monoclinic PbCdOCl2 [P21/c], neutral Cd-on-Pb antisite defect (Cd_Pb), 40-atom supercell, referenced to the pure elements by hybrid DFT (HSE06) -> formation enthalpy 1.02 eV
tetragonal Hg4SSeTe2 [I-42m], neutral vacancy on the Hg sublattice (V_Hg), 32-atom supercell, referenced to the pure elements by r2SCAN+D3(BJ) -> formation enthalpy 1.64 eV
La5AgS8 [I-4], neutral Ag-on-La antisite (site 2 of 2), 28-atom cell, from the pure elements by optB88-vdW (remark: doubtful: it includes the strain energy of another functional's geometry) -> formation enthalpy 7.12 eV
monoclinic Ga3Al3P4Sb2 [Cm], neutral Sb-on-P antisite defect (Sb_P) (site 3 of 4), 36-atom supercell, referenced to the pure elements by DFT (r2SCAN) -> formation enthalpy 0.89 eV
Ba2AgIn7 [P-4m2], neutral In vacancy (site 4 of 5), 30-atom cell, from the pure elements by PET-OMat-S (machine-learned potential) (remark: doubtful: a label or description may not fit the structure that was computed) -> formation enthalpy 0.50 eV
TiMn2Pt [P4/mmm], neutral Pt vacancy, 32-atom cell, from the pure elements by DFT (r2SCAN) -> formation enthalpy 3.90 eV
gamma-cesium lead trichloride, neutral vacancy on the Cl sublattice (V_Cl) (site 2 of 2), 40-atom supercell, referenced to the pure elements by DFT (r2SCAN) (remark: doubtful) -> formation enthalpy 3.59 eV
monoclinic MgCd4Se2Te3 [Cm], neutral Se-on-Te antisite defect (Se_Te) (next to 3 Cd and 1 Mg), 30-atom supercell, referenced to the pure elements by r2SCAN+D3(BJ)-ATM -> formation enthalpy -0.47 eV
Ta7NbN4 [P3m1], neutral Ta vacancy (site 6 of 7), 48-atom cell, from the pure elements by hybrid DFT (HSE06) (remark: doubtful: it includes the strain energy of another functional's geometry) -> formation enthalpy 2.55 eV
trigonal ordered Cs0.5Na2.5Bi [P3m1], neutral Na-on-Bi antisite defect (Na_Bi) (11-fold site), 32-atom supercell, referenced to the pure elements by DFT (r2SCAN) (remark: doubtful: it includes the strain energy of another functional's geometry) -> formation enthalpy 2.78 eV
FeCo2PdNi4 [P-4m2], neutral Ni vacancy (next to 4 Co, 2 Fe, 4 Ni and 2 Pd), 32-atom cell, from the pure elements by BEEF-vdW (remark: doubtful: it includes the strain energy of another functional's geometry) -> formation enthalpy 1.40 eV
Zr2TiPdTe8, neutral Ti-on-Zr antisite defect (Ti_Zr) (site 2 of 2) in a sheet, 36-atom supercell, referenced to the pure elements by DFT (PBEsol) -> formation enthalpy 0.57 eV
monoclinic ZrRuSi [Cc], neutral vacancy on the Zr sublattice (V_Zr) (9-fold site), 36-atom supercell, referenced to the pure elements by vdW-DF3-opt1 (remark: doubtful: it includes the strain energy of another functional's geometry) -> formation enthalpy 3.97 eV
tetragonal Ba2Pd4SnSb3 [P-4m2], neutral vacancy on the Sb sublattice (V_Sb) (4-fold site), 30-atom supercell, referenced to the pure elements by r2SCAN+SOC (remark: doubtful: it includes the strain energy of another functional's geometry) -> formation enthalpy 1.90 eV
hexagonal Mg3Pt3Al2 [P63/mcm], neutral vacancy on the Al sublattice (V_Al), 32-atom supercell, referenced to the pure elements by DFT (PBEsol) (remark: doubtful) -> formation enthalpy 2.42 eV
Mg2Hg4Se3Te3 [P1], neutral Mg vacancy (next to 3 Se and 1 Te), 36-atom cell, from the pure elements by hybrid DFT (HSE06) (remark: doubtful: it includes the strain energy of another functional's geometry) -> formation enthalpy 4.64 eV